Computed values

Sr5TlI5 (C2/m, no. 12) by r2SCAN+rVV10 => field gradient Vzz (Tl) 10.9 ×10²¹ V/m², field gradient's asymmetry (Tl) 0.23
C16H10BrNO4 (P-1, no. 2) by r2SCAN+rVV10 => field gradient Vzz (N) -2.09 ×10²¹ V/m², field gradient's asymmetry (N) 0.16, quadrupole coupling size (N) 1.03 MHz, highest NQR line (N) 0.816 MHz, field gradient Vzz (Br) 77.1 ×10²¹ V/m², field gradient's asymmetry (Br) 0.11
CuNiSc6 (I4/mmm, no. 139) by DFT (r2SCAN) => field gradient Vzz (Ni) 0.58 ×10²¹ V/m², field gradient's asymmetry (Ni) 0.00, quadrupole coupling size (Ni) 2.29 MHz, highest NQR line (Ni) 1.15 MHz, field gradient Vzz (Cu) -0.53 ×10²¹ V/m², field gradient's asymmetry (Cu) 0.00
InZnON (Pca21, no. 29) by DFT (r2SCAN) => field gradient Vzz (N) -0.81 ×10²¹ V/m², field gradient's asymmetry (N) 0.46, quadrupole coupling size (N) 0.400 MHz, highest NQR line (N) 0.346 MHz
Ga2NiHo (Cmcm, no. 63) by DFT (r2SCAN) => field gradient Vzz (Ni) 3.26 ×10²¹ V/m², field gradient's asymmetry (Ni) 0.57, quadrupole coupling size (Ni) 12.8 MHz, highest NQR line (Ni) 6.71 MHz, field gradient Vzz (Ga) 6.36 ×10²¹ V/m², field gradient's asymmetry (Ga) 0.08
Mg3In2Sn (Cmmm) by DFT (r2SCAN) => field gradient Vzz (In) -1.35 ×10²¹ V/m², field gradient's asymmetry (In) 0.39, quadrupole coupling size (In) 25.3 MHz, highest NQR line (In) 4.16 MHz, field gradient Vzz (Sn) 6.11 ×10²¹ V/m², field gradient's asymmetry (Sn) 0.37
V3P2O8 (P21/c, no. 14) by r2SCAN+U => field gradient Vzz (P) 2.86 ×10²¹ V/m², field gradient's asymmetry (P) 0.16
InMg5Sc6 (Cmmm, no. 65) by DFT (r2SCAN) => field gradient Vzz (In) -1.22 ×10²¹ V/m², field gradient's asymmetry (In) 0.61, quadrupole coupling size (In) 22.7 MHz, highest NQR line (In) 3.67 MHz
LaLiCs2I6 (P-3m1, no. 164) by r2SCAN+rVV10 => field gradient Vzz (I) -5.46 ×10²¹ V/m², field gradient's asymmetry (I) 0.63, quadrupole coupling size (I) 90.8 MHz, highest NQR line (I) 25.5 MHz
NpLiRbO3 (Cmcm, no. 63) by r2SCAN+U => field gradient Vzz (Rb) 5.05 ×10²¹ V/m², field gradient's asymmetry (Rb) 0.02, quadrupole coupling size (Rb) 16.3 MHz, highest NQR line (Rb) 8.15 MHz, field gradient Vzz (Li) -0.143 ×10²¹ V/m², field gradient's asymmetry (Li) 0.78
Zr2WPt (P4/mmm) by DFT (r2SCAN) => field gradient Vzz (Zr) 2.64 ×10²¹ V/m², field gradient's asymmetry (Zr) 0.00, quadrupole coupling size (Zr) 11.3 MHz, highest NQR line (Zr) 3.38 MHz, field gradient Vzz (W) 20.4 ×10²¹ V/m², field gradient's asymmetry (W) 0.00
AcSiS3 (P21/c) by r2SCAN+rVV10 => field gradient Vzz (Ac) -11.7 ×10²¹ V/m², field gradient's asymmetry (Ac) 0.79, field gradient Vzz (Si) -3.35 ×10²¹ V/m², field gradient's asymmetry (Si) 0.53